With r²SCAN+rVV10, we obtain for a Ni substitutional on Cu in Y₂AuCuSi₂ (space group P-6m2) (1 in 4) an energy of substitution of -0.34 eV.

With r2SCAN meta-GGA, we obtain for a Sn substitutional on Ge in Ba₂Mg₆Ge₃ (space group P31m) (1 in 9) an energy of substitution of -0.01 eV.

With vdW-DF2, we obtain for Pb substituting for Bi in NiBiF5 (space group C2/c) (1 in 4) (remark: not the ground state; doubtful: it includes the strain energy of another functional's geometry) an energy of substitution of 0.92 eV.

With r2SCAN meta-GGA, we obtain for a Zr substitutional on Ti (12-fold site) in Ti₆Ga₂P (space group P-62m) (1 in 18) an energy of substitution of 0.54 eV.

Calculations on an In substitutional on Ti (site 1 of 2) in NbTi₂Si₃C₆ (space group P3m1) (1 in 6) with BEEF-vdW yield an energy of substitution of 2.32 eV.

Calculations on a Si substitutional on N (next to 3 Mg, 1 Ti and 2 Zr) in Mg₂ZrTiN₄ (space group P2/m) (1 in 16) with BEEF-vdW yield an energy of substitution of 6.40 eV.

Calculations on a Cu substitutional on Ag in Y₄AgIn (space group P4/mmm) (1 in 4) with MS-PBEl (remark: doubtful: it includes the strain energy of another functional's geometry) yield an energy of substitution of 0.37 eV.

With r²SCAN+SOC, we obtain for a Zn substitutional on Si in Pd₅SnSi (space group P4/mmm) (1 in 4) (remark: doubtful: it includes the strain energy of another functional's geometry) an energy of substitution of 1.55 eV.